Simulation summary

Sc4Ru3Al (R-3m), (10-11) surface, ending in half a plane of Al over Sc by r2SCAN -> work function φ 3.5 eV
rhombohedral Hf3NbAl8 intermetallic (R3m), (01-12)-oriented surface, top layer 2 Hf, then 2 Al by r2SCAN -> work function φ 3.6 eV
monoclinic niobium nickel phosphide (Nb2NiP) (P21/m), (10-1)-oriented surface, top layer Ni, then Nb by r2SCAN -> work function φ 4.5 eV
orthorhombic Ni3Sn2 intermetallic (Pnma), (101)-oriented surface, top layer Sn, then 2 Ni by r2SCAN -> work function φ 4.7 eV